With DFT-r2SCAN, we obtain for an O atom (bonded to 4 Ga at 1.97 to 2.06 Å) in a-InGaO (In:Ga = 1:2) (defect-free, quenched sample 5) (remark: such values missed their lab check; a learned potential made the glass) an oxygen-17 quadrupolar coupling C_Q of 2.21 MHz and an EFG asymmetry parameter η of 0.74.

Calculations on the intermediate in the aqueous oxidation of the Si-C bond of Si(OH)2F-CH3 (a cluster model of a low-k organosilicate) by H2SO5 (3 further explicit waters, etchant at 1 mol/L, its parts already together, multistep oxidation; at this point: adduct) with B3LYP-D4/C-PCM yield a d(Si–C) for the bond to the leaving group of 1.857 Å.

Calculations on a substitutional Te dopant (TeSi) in diamond cubic Si (space group Fd3̄m) (charge +2) with PBEsol (partly with r2SCAN force constants) + T-matrix (remark: not checked against measurements) yield a ν_res, lowest resonant scattering frequency of phonons, sharp or broad, from phase shifts of 2.5 THz.

Calculations on SiH₃CH₃(ads) → CH₃(ads) + SiH₃(ads) on TaSi₂(101̄2) (Si termination, I precoverage 6.5 nm⁻²) (1.53 nm² cell) with RPBE//rev-vdW-DF2 (remark: the surface itself rearranges; the layer rearranges into a higher form than its reference, and a lower one may exist; an adsorbed state may be short-lived; the barrier may be far too high, as the path may not begin at the reactant's lowest pose; the search may have missed a lower arrangement of the layer; only an estimate, as no saddle converged) yield a reverse activation barrier from the separately adsorbed products of 0.47 eV.

Calculations on F on O's site next to Y on Ti's site in anatase TiO2 (space group I41/amd) (charge +1, spin 1/2, about C2v symmetry, nucleus: O with 2 Ti at 2.13 to 2.14 Å and 1 Y at 2.33 Å, with the most spin) with DD-PBE0 on HSE06 geometries (remark: a lower, rearranged state exists) yield a ¹⁷O A_iso of -41.5 MHz, a ¹⁷O anisotropic hfi parameter (A∥ − a)/2 of -126 MHz, a ¹⁷O quadrupole coupling constant of -14.1 MHz and a Voronoi spin population of the atom of 0.863 electrons.

Calculations on the Ti–F complex (TiHf–FO) in monoclinic HfO₂ (space group P2₁/c) (charge -1, spin 1, on the O site with 3 Hf at a mean 2.08 Å, about C1 symmetry, nucleus: O with 2 Hf at 1.98 to 2.06 Å and 1 Ti at 2.13 Å, 2.13 Å from the atom with the most spin) with PBEsol on HSE06 geometries yield a ¹⁷O A_iso of 2.64 MHz, a ¹⁷O anisotropic hfi parameter (A∥ − a)/2 of -0.62 MHz and a Voronoi spin population of the atom of 0.019 electrons.

With HSE06-D3(BJ)//r2SCAN+rVV10 with a CCSD(T) cluster correction, we obtain for the etch step (*O)3SiF + HCl(g) → (*O)2SiClF + *OH (HCl breaking the Si-O back bond) on amorphous SiO2 with 4.1 F per nm² (at the Si that starts bonded to F at 1.56, O at 1.61, O at 1.62 and O at 1.64 Å, whose 1.64 Å bond breaks, 1.45 nm² cell) (remark: r2SCAN+rVV10 missed its lab check on barriers; one patch of a glass that a learned potential made; one site of one small amorphous model; the surface is metastable, as it has a lower form) an activation energy from the adsorbed state of 1.75 eV, an ETS (relative to separated reactants) of 1.45 eV, a backward barrier of 2.06 eV and a ΔE‡_overall (maximum of Ej − Ei with state j after state i) of 1.75 eV.

Calculations on the aqueous reaction in which water splits the Si-O bond of the Sn-silicate cluster Si(OH)₃-OSn(OH)₃ (3 further explicit waters, in pure water, associative path) with ωB97M-V/SMD//B3LYP-D4 (remark: this method missed its lab check; the metal has fewer neighbors than in many solids, so may react far more easily than its film; the metal may hold too few waters; forms with a further bridge, which can be much lower, were left out) yield a gas-phase electronic component of the free-energy barrier at 25 °C of 87.4 kJ/mol, an implicit solvation term in ΔG‡ (25 °C) of -30.6 kJ/mol, a zero-point component ΔE_ZPE of the Gibbs activation energy at 25 °C of -3.8 kJ/mol, a thermal enthalpy term ΔH‡_therm of the Gibbs energy of activation at 25 °C of -4.9 kJ/mol and a -TΔS term in the Gibbs free energy barrier at 25 °C of 10.4 kJ/mol.

Calculations on solid Bi(C10H21O)3 (C10H21O has SMILES CC(C)C([O-])(C(C)C)C(C)C) (molecular crystal, space group P21/c, 4 formula units per primitive cell) with r2SCAN+rVV10//rev-vdW-DF2 (remark: the same calculation in rev-vdW-DF2 missed its lab check on differences between like compounds) yield a magnitude of the static lattice energy (vibrations neglected) of 174.8 kJ/mol and a molar enthalpy of sublimation at T = 298 K, taken as the electronic sublimation energy minus 2RT of 169.9 kJ/mol.

Calculations on an O atom (bonded to 2 In and 1 Ga; 3.97 Å from the defect) at an O vacancy (charge 0; the missing O was bonded to 1 In, 1 Ga and 1 Zn; nearest metals In at 1.8 Å, Ga at 2.5 Å, Zn at 2.6 Å, Zn at 2.7 Å and In at 3.3 Å) in a-In–Ga–Zn–O with cation ratio In:Ga:Zn = 3:2:1 with DFT-r2SCAN (remark: not checked against measurements; a learned potential made the glass; it may ionize in a larger cell; with the core hole its sign may differ) yield an O 1s binding energy shift without final-state effects, relative to the O average in the defect-free film of -0.46 eV and an O 1s BE shift (initial state only, same atom, defective minus pristine) of 0.06 eV.

Calculations on an N atom (bonded to 2 C and Sn; N-C 1.44 Å, N-Sn 2.04 Å) of intact adsorbed Sn(NMe2)4 on bare β-Si3N4(0001) (coverage 0.67 per nm²) with r2SCAN ΔSCF on r2SCAN+rVV10 geometries (remark: not checked against measurements; the surface is metastable, as it has a lower form) yield a shift in N 1s binding energy from that of N bonded to 2 C and Sn in tetrakis(dimethylamido)tin(IV) vapour of 0.61 eV, an initial-state shift ΔE_init(N 1s) relative to N bonded to 2 C and Sn in a free Sn(NMe2)4 molecule of 1.42 eV and a ΔEFS, final-state part of the N 1s CLS referenced to N bound to 2 C and Sn in gaseous Sn(N(CH3)2)4 of -0.81 eV.

With a collision-limit estimate on ωB97M(2)//PBE0-D3(BJ), we obtain for the gas-phase reaction VO(OiPr)3 → VO(OiPr)2 + OiPr (remark: not checked against measurements) a common logarithm of an upper bound on the high-pressure-limit rate constant in s⁻¹ at 200 °C of -21.3, a common logarithm of an upper bound on the high-pressure-limit rate constant in s⁻¹ at 300 °C of -13.8 and a common logarithm of an upper bound on the high-pressure-limit rate constant in s⁻¹ at 400 °C of -8.5.

With rev-vdW-DF2 on r2SCAN+rVV10 geometries, we obtain for the reaction Nb-O + H2S → Nb-SH + H-O of one molecule with one Nb-O bond in amorphous Nb₂O₅ network (at one 3.39 Å bond picked for a low transition state, with the attacked Nb bonded to 5 O, and the leaving O to 2 Nb at angles of 113° and 134° to the bond) (remark: barely checked against measurements; a learned potential made the glass; other bonds change too; probably about 0.2 eV too low, to judge by coupled cluster on molecules; the search is unsure in glasses with a metal; the attacked bond doesn't fully break; a higher saddle may lie on the way; counted from a lower form of the glass) a TS energy (relative to the isolated molecule and bare glass) of 0.03 eV.

With HSE06 on r2SCAN+rVV10 geometries, we obtain for antipolar Pbca-Hf₀.₅Zr₀.₅O₂ with 12.5% of the host cations replaced by terbium and 3.12% of the oxygen sites left vacant to compensate (stress-free, one quasi-random Hf14Zr14Tb4O62 cell) (remark: not checked against measurements; 4f levels left out) a computed energy band gap (counting any defect levels) of 5.30 eV.

With HSE06 + one-dimensional multiphonon theory, we obtain for the vacancy–P complex (VSi–PGe) in zinc-blende SiGe (an ordered alloy, net spin 0 μB at charge +1 and 1 μB at charge 0) (remark: such values missed their lab check badly, and real capture can be far faster) a hole capture cross-section σp at 300 K via direct multiphonon emission, defect charge q = 0 before capture of 3.5e-14 cm², a hole capture cross-section σp at 150 K via direct multiphonon emission, defect charge q = 0 before capture of 6.8e-14 cm², a hole capture cross-section σp at 450 K via direct multiphonon emission, defect charge q = 0 before capture of 2.4e-14 cm², a Cp (300 K, direct multiphonon capture, defect charge q = 0 before capture) of 6e-07 cm³/s and an activation energy of the hole capture cross section near 300 K for charge state 0 of -0.03 eV.

With LAK ΔSCF on r2SCAN geometries, we obtain for an O atom (neighbours Ga at 1.87 Å (which has 4 O), In at 2.13 Å (6 O), In at 2.35 Å (6 O), In at 2.43 Å (5 O)) in a-In–Ga–Zn–O with cation ratio In:Ga:Zn = 5:1:6 (defect-free, quenched sample 7) (remark: not checked against measurements; a learned potential made the glass) an O 1s XPS binding energy shift vs. the mean over O atoms in the defect-free film of 0.18 eV.

With DFT-HSE06, we obtain for V_Al near the interface of coherently strained Al₀.₂₅Ga₀.₇₅N on GaN(0001) (1.0 Å into the Al0.25Ga0.75N from interface 2, the N face, (000-1), of GaN against Al0.25Ga0.75N, at a site bonded to 4 N) (remark: one site in one model) a total spin magnetisation in charge state -1 of 2 Bohr magnetons, a nearest N–N spacing across the vacancy for q = -1 of 3.40 Å and a largest atomic Hirshfeld spin population, on N, charge state -1 of 0.74 Bohr magnetons.

Calculations on the aqueous conversion of [Co(C2H7O7P2)(H2O)4]²⁺ (octahedral, singlet, ligand bound by 2 phosphoryl O, protonated at alcohol O and phosphoryl O ×3) to [Co(C2H7O7P2)(H2O)5]²⁺ (octahedral, singlet, ligand bound by 1 phosphoryl O, protonated at alcohol O and phosphoryl O ×3) (balanced by liquid water; ligand, in any protonation state: 1-hydroxyethane-1,1-diphosphonate) with ωB97M-V/SMD//B3LYP-D4 with 12 explicit outer waters and a learned potential's vibrations (remark: not checked against measurements; unsure by about 10 kJ/mol; a species may have a lower form) yield a standard Gibbs free energy change at 25 °C of 11.0 kJ/mol.

Calculations on a hydroxyl's H at interstitial H (charge -1; with two electrons trapped on metals) in amorphous InGaZnO4 (cooled at 3 K/ps) with DFT-r2SCAN (remark: such values missed their lab check, which had only other elements; a learned potential made the glass; some sites may ionize in a larger cell; some sites aren't minima in HSE06; most sites include a lasting rearrangement of the glass; most sites are probably less stable than at charge +1) yield a mean magnitude of the ²H quadrupolar coupling constant C_Q over 33 sites of 0.235 MHz, a min. absolute ²H QCC (C_Q, 33 sites) of 0.136 MHz, a maximum magnitude of the ²H quadrupolar coupling constant C_Q over 33 sites of 0.312 MHz, a 1σ variation over 33 sites in the unsigned ²H NMR quadrupolar coupling C_Q of 0.050 MHz, a site-averaged ²H NMR quadrupolar coupling magnitude C_Q (4 sites whose oxygen is bonded to 1 gallium and 1 zinc neighbours) of 0.217 MHz and a site-averaged ²H NMR quadrupolar coupling magnitude C_Q (4 sites whose oxygen is bonded to 2 indium and 1 zinc neighbours) of 0.241 MHz.

With RPBE ΔSCF on r2SCAN+rVV10 geometries, we obtain for a C atom (in C12H30N4W; bonded to 3 H and N; one of 4 alike) of reacted W(NtBu)2(NMe2)2 (split into C10H24N3W (on N and Ta) and C2H6N (on Ta)) on structurally distorted (100)-oriented cubic TaN with a bare surface (coverage 0.65 per nm²) (remark: not checked against measurements; the thin slab distorts; the surface is metastable, as it has a lower form; the slab is probably too thin, so it may be 0.4 eV off; other products may be lower) a core-level C 1s binding-energy shift (relative to C bonded to 3 H and N in gaseous W(NtBu)2(NMe2)2, after adding the adsorbate-free surface's work function) of -1.79 eV.

Calculations on the reactant complex of the gas-phase ligand exchange Co(tmeda)Cl2 + Al(C2H5)3 → Co(tmeda)(C2H5)Cl + Al(C2H5)2Cl (quartet; tmeda: tetramethylethylenediamine) with PBE0-D3(BJ)//ωB97X-D3(BJ) (remark: not checked against measurements) yield an enthalpy change from the free reactants at 298 K of -80.6 kJ/mol.

Calculations on an O atom (bonded to 2 Ga; 2.68 Å from the defect) at an O vacancy holding one H (charge +1; as H on metal; the missing O was bonded to 3 Ga; nearest metals Ga at 1.6 Å, Ga at 2.0 Å, Ga at 3.0 Å, Ga at 3.1 Å and Zn at 3.3 Å) in a-GaZnO (Ga:Zn = 5:1) with LAK on r2SCAN geometries (remark: such values missed their lab check; a learned potential made the glass; includes a lasting rearrangement of the glass) yield an oxygen-17 quadrupolar coupling C_Q of -4.69 MHz.

Calculations on wurtzite Al₀.₆₇Sc₀.₃₃N with 8.33% Hf on the cation sublattice and 8.33% C on the anion sublattice (stress-free, one quasi-random Al28Sc16Hf4C4N44 cell) with DFT (LDA) (remark: the same calculation in r2SCAN+rVV10 missed its lab check) yield an in-plane optical dielectric constant (perpendicular to c) of 6.01 and an ε∞ parallel to c of 6.60.

Calculations on W/Rh(111) (single W adatom, 0.25 ML O) with DFT-PBEsol (remark: not checked against measurements; a lower site may have been missed; the adatom is metastable, as it's lower once it enters or rearranges the surface; it may sink or react before it hops; the added element's arrangement is assumed) yield a minimum activation energy for surface diffusion by hopping of 0.240 eV.

Calculations on randomly placed F atoms on Si sites in NiSi (space group Pnma) (12.0 per 100 lattice sites, or 24% of the Si sites) with DFT-PBEsol (remark: the lattice partly rebuilt itself on relaxing; a cell changed shape, which a film might not allow; not fully relaxed) yield a density of states at the Fermi level of 0.40 states/(eV atom).

With HISS, we obtain for an O dangling bond (backed by two Hf) with F in place of the O near the interface of amorphous HfO2 on monolayer WS2 (1.5 Å into the amorphous HfO2 from interface 2) (remark: one site in one model; shallow levels aren't counted) an energetically favored charge state across the whole bandgap of monolayer (ML) WS₂ of 0.00 e.

With DFT-HSE06, we obtain for Bi on Al's site in α-Al2O3 (space group R-3c) (net spin 0 μB at charge +2 and 1 μB at charge +1) (remark: such energies were too low in their lab check) a classical (Franck-Condon) emission energy for radiative electron capture at charge +2 of 4.04 eV, a Franck-Condon photoionization energy for electron release from charge +1 of 6.96 eV, a vertical emission energy for radiative hole capture at charge state +1 of 1.16 eV and a vertical optical transition energy for hole ionization at q = +2 of 4.07 eV.

With r2SCAN+rVV10, we obtain for the reaction SiHCl(g) → SiHCl* (addition to dangling bonds; the Si atom bridges the two sites) at the two atoms of one dimer (bare Si and bare Si) on otherwise H-terminated 3C-SiC(001)-(2×1) surface (1.52 nm² cell) (remark: this method missed its lab check on barriers; no saddle was found) an activation barrier relative to the start of the reaction pathway of 0.00 eV.

With optB88-vdW//rev-vdW-DF2, we obtain for the reaction H2* → 2 H* on Al-terminated Al3Ta(110) precovered with 21.5 H per nm² (1.4 nm² cell) (remark: the same calculation in rev-vdW-DF2 missed its lab check on clean surfaces' barriers; the layer rearranges into a higher form than its reference, and a lower one may exist; the barrier may be too high, as the path starts above the reactants' lowest state; the layer is metastable; the products may have a lower form, or attract) a reverse activation barrier from the separately adsorbed products of 0.68 eV.

With LC-ωPBE-D3(BJ)/SMD//B3LYP-D4, we obtain for the aqueous oxidation of the Si-C bond in SiF₃-CH₂SiH₃, a cluster model of SiC or SiCO, by H₂SO₅ (3 further explicit waters, etchant at 1 mol/L, its parts already together, multistep oxidation) (remark: this method missed its lab check) a ΔG of the reactant complex vs. separated reactants (25 °C) of 25.6 kJ/mol, a ΔG of the adduct intermediate with respect to the separate reactants at 25 °C of 63.3 kJ/mol, a relative Gibbs free energy of transition state 2 vs. separated reactants, C–O bond forming, Si–C and O–O bonds breaking and H transfer, at 25 °C of 167.2 kJ/mol and a ΔG of the product complex vs. separated reactants (25 °C) of -294.6 kJ/mol.

With RPBE, we obtain for a threefold-coordinated Si atom with one dangling bond and three Si neighbours, near the interface between HfSiO₄ and Si(001) (0.6 Å into the Si from interface 1, the upper (001) face of Si against HfSiO4, total charge 0, reaction: Si• + H2S → Si-SH + H) (remark: one path at one site in one model; a route with other bond changes is lower; the released atom ends up bonded, not free; an end point may not be fully relaxed; more than one step, with one saddle converged; not checked against measurements) a transition-state energy relative to the isolated neutral dangling bond and gas-phase H₂S of 1.84 eV.

With RPBE on r2SCAN geometries, we obtain for K on Mo's site in Mo2C (space group Pbcn) (remark: not checked against measurements) a heat of solution of potassium (references: bulk K and bulk Mo) of 6.08 eV.